[HSE12s] PbGe2Se3 [No. 63] (remark: doubtful: the cell and its end members may not have kept one structure): enthalpy of mixing ΔH_mix from the P63/mmc end members PbSe and GeSe = 19.51 meV atom⁻¹